DFT results

Within HSE06, TlNbP2O8 (C2/m, No. 12) is found to have a calculated band-gap energy of 3.75 eV.
C8H6BCl2N (P-1, No. 2) was studied in r2SCAN+rVV10, where its calculated band-gap energy equals 3.07 eV.
Within r2SCAN, L12 Zn3Nb is found to have a calculated band-gap energy of 0.00 eV.
Within r2SCAN+rVV10, InTaI6 (C2/m) is found to have a calculated band-gap energy of 0.00 eV.
Within HSE06, Rb2TlInF6 (rubidium thallium indium fluoride) (Fm-3m, No. 225) is found to have a calculated band-gap energy of 4.90 eV.
Within HSE06, ZnIn2O4 (zinc indium oxide) (Pnma, No. 62) is found to have a calculated band-gap energy of 2.29 eV.
Sb7O6F9 (Aem2) was studied in r2SCAN+rVV10, where its calculated band-gap energy equals 3.46 eV.
KLi2YCl6 (potassium lithium yttrium chloride) (R3, No. 146) was studied in HSE06, where its calculated band-gap energy equals 6.63 eV.
Within HSE06, C10H10OS (P-1) is found to have a calculated band-gap energy of 4.76 eV.
the Mg-Zn compound Mg2Zn3 (Cmce, No. 64) was studied in r2SCAN, where its calculated band-gap energy equals 0.00 eV.
Within HSE06, NdI2Br (C2/m, No. 12) (remark: 4f levels left out) is found to have a calculated band-gap energy of 3.53 eV.
Within HSE06, Ba6As3N (R-3, No. 148) is found to have a calculated band-gap energy of 1.25 eV.
Within r2SCAN+rVV10, Cs2CuHgBr5 (cesium copper mercury bromide) (Cmc21, No. 36) is found to have a calculated band-gap energy of 0.88 eV.
Within HSE06, AgPb2PuO6 (silver lead plutonium oxide) (R3, No. 146) is found to have a calculated band-gap energy of 2.32 eV.
Within HSE06, Am2O2(SO4) (C2/c) is found to have a calculated band-gap energy of 2.52 eV.
Fr2MnF6 (francium manganese fluoride) (Fm-3m, No. 225) was studied in HSE06, where its calculated band-gap energy equals 5.43 eV.